At the r2SCAN+rVV10 level, W(NtBu)2(NMe2)2 adsorbed on Si(100)-(2×1), with one NH2 and one H on each dimer, and every NH2 on the same side of the row (coverage 0.42 per nm², intact) shows a deformation energy of the surface of 0.05 eV, a deformation energy of the adsorbate of 0.04 eV, an interaction energy of the deformed adsorbate and surface of -0.89 eV and a nonlocal dispersion term of the adsorption energy of -0.55 eV.
At the r2SCAN+rVV10 level, Ru(η5-C5H5)2 on clean GaP (110) (coverage 0.80 per nm², intact) shows a deformation energy of the surface of 0.12 eV, a deformation energy of the adsorbate of 0.07 eV, an interaction energy of the deformed adsorbate and surface of -0.88 eV and a nonlocal dispersion term of the adsorption energy of -0.44 eV.
At the r2SCAN+rVV10 level, OH adsorbed on unpassivated 4H-SiC(11-20) (coverage 0.93 per nm², intact) shows a deformation energy of the surface of 0.88 eV, a deformation energy of the adsorbate of 0.00 eV, an interaction energy of the deformed adsorbate and surface of -5.31 eV, a nonlocal dispersion term of the adsorption energy of -0.09 eV, a zero-point energy change on adsorption of 0.15 eV and a highest harmonic wavenumber of the adsorbate of 3753 cm-1.
According to r2SCAN+rVV10, InMe3 adsorbed on bare monoclinic WO3(001) (coverage 0.92 per nm², intact) (remark: partly dissociated, with a bond stretched by over 18%; at best metastable, as a reacted form is lower in r2SCAN+rVV10) has a deformation energy of the surface of 0.92 eV, a deformation energy of the adsorbate of 2.07 eV, an interaction energy of the deformed adsorbate and surface of -4.08 eV and a nonlocal dispersion term of the adsorption energy of -0.47 eV.